Computed values

formula	space group	functional	remark	result
SnCd2Cs3F9	P-3m1, trigonal	HSE06	-	calculated smallest direct gap 4.58 eV; bandgap calculated with spin–orbit coupling (SOC) 3.68 eV; calculated E_g^dir (with SOC) 4.57 eV
C12H15NO8S	P21, monoclinic	r2SCAN+rVV10 shifted to the HSE06 gap	-	energy at which direct absorption first reaches 1 per micrometre 6.55 eV; calculated optical absorption onset relative to E_g 0.06 eV; energy at which direct absorption first reaches 10 per micrometre 6.55 eV; direct contribution to the absorption coefficient at 589 nm 0.00 per μm; maximum theoretical PV efficiency for a 0.5-micrometer-thick absorber (direct absorption only) 0.0 %
Pa6FeCl15	I4/mmm, tetragonal	r2SCAN+U+rVV10	-	E_hull 131 meV/atom; mass per unit volume 5.05 g/cm3; heat of formation with spin-orbit effects included -1.779 eV per atom
SnGaIr	I4/mmm, tetragonal	r2SCAN	metallic, and in good metals electrons carry most of the heat	K/G 2.86; longitudinal wave speed c_L 4.27 km s⁻¹; v_t 2.09 km s⁻¹; average speed of sound 2.34 km s⁻¹; Debye temperature (Θ_D) 260 K; κ_L,min 0.65 W/(m·K)
RhPbH2F8	C2/m, monoclinic	r2SCAN+rVV10	-	absolute local spin moment on Rh including SOC 0.56 Bohr magnetons
La2IrGa8	P4/mmm	r2SCAN	-	abs. cross section per particle volume (small sphere in water, 400–700 nm) 16 μm²/μm³; abs. cross section per particle volume (small sphere in water, 700–1350 nm) 4.0 μm²/μm³
SnY3N2	P63/mmc, hexagonal	r2SCAN	-	calculated energy band gap 0.00 eV
Tl2Pb2Se3	C2/m	r2SCAN+rVV10	-	effective mass of electrons 0.18 m0